r²SCAN run on Fe3ReO8 [P1], (001) surface (remark: may be polar) finished: surface energy = 0.40 J/m2
r²SCAN run on Ra4Bi2O9 [P-1], (02-1) surface finished: surface energy = 0.52 J/m2
r²SCAN+U run on strontium titanium technetium oxide (Sr₈Ti₅Tc₃O₂₄) [Pmmm], (010) facet finished: surface energy = 1.37 J/m2
r²SCAN+U run on NaFe₄In₂SbO₁₂ (101̄4) [R3] finished: surface energy = 1.29 J/m2
r²SCAN run on cobalt silicide (Co₃Si) [P6₃/mmc], (303̄1) facet finished: surface energy = 1.99 J/m2
r²SCAN run on Hf5MnSb3 [P63/mcm], (21-30) surface (remark: perhaps lowered by a distortion) finished: surface energy = 1.15 J/m2
r²SCAN+rVV10 run on BaHgSnTe4 [Fdd2], (101) surface finished: surface energy = 0.45 J/m2
r²SCAN run on lithium sulfide (Li₂S) [P3̄m1], (101̄0) facet (remark: perhaps lowered by a distortion) finished: surface energy = 0.23 J/m2
r²SCAN run on ScRuIr₅SnB (112) [Imm2] finished: surface energy = 2.37 J/m2
r²SCAN run on Cu2Mn3Se4 [P-43m], (110) surface (remark: perhaps lowered by a distortion) finished: surface energy = 0.48 J/m2
r²SCAN run on ZrTc [Pm-3m], (210) surface finished: surface energy = 2.57 J/m2
r²SCAN+rVV10 run on BNO4 [P21/c], (101) surface (remark: perhaps lowered by a distortion) finished: surface energy = 0.89 J/m2
r²SCAN+U run on copper nickel chloride (Cu₂NiCl₆) [C2/m], (201̄) facet finished: surface energy = 0.09 J/m2
r²SCAN run on Sc-Au-Zn-Al compound Sc₂Au₄ZnAl [P3̄m1], (101̄2) facet finished: surface energy = 1.38 J/m2
r²SCAN run on Y-Pt-Sn compound YPtSn [Pnma], (112) facet finished: surface energy = 1.26 J/m2
r²SCAN run on Ni-Pt compound Ni₂Pt₃ [P3̄m1], (0001) facet finished: surface energy = 1.07 J/m2
r²SCAN run on NaBaTaReO₆ (101) [P4/nmm] finished: surface energy = 1.36 J/m2
r²SCAN run on Na₅LiB₆O₁₂ (12̄1) [P1] finished: surface energy = 0.65 J/m2
r²SCAN run on niobium manganese silicide (NbMnSi) [Pnma], (013) facet finished: surface energy = 2.44 J/m2
r²SCAN run on manganese iron boride (MnFeB) [Ima2], (121) facet finished: surface energy = 2.43 J/m2
r²SCAN run on VN [P-62m], (11-21) surface finished: surface energy = 2.55 J/m2
r²SCAN+rVV10 run on lithium aluminum vanadium sulfide (LiAlV₂S₆) [C2], (201̄) facet (remark: perhaps lowered by a distortion) finished: surface energy = 0.28 J/m2
PBEsol run on Hf-Ni-Sn compound Hf₂Ni₉Sn [P3̄m1], (202̄1) facet, spin-paired calculation finished: surface energy = 2.17 J/m2
r²SCAN run on scandium platinum arsenide (ScPtAs) [F4̄3m], (331) facet finished: surface energy = 1.54 J/m2